formula & symmetry & system & theory & static dielectric constant \\
\hline
trigonal WSSe & #164 & under +3% shear between [1$\bar{1}$00] and [11$\bar{2}$0] & PBE+D3(BJ) & 12.6 \\